A surface Zr atom (bonded to 6 O, and to S of the adsorbate; 1.1 Å below the adsorbate-free surface's top heavy atom) beside intact adsorbed EtSH on bare m-ZrO2(-111) surface (coverage 0.75 per nm²) was studied in r²SCAN+rVV10, where its shortest bond length Zr-O equals 2.09 Å, its longest bond length Zr-O equals 2.30 Å and its bond length Zr-S (to the adsorbate) equals 2.82 Å.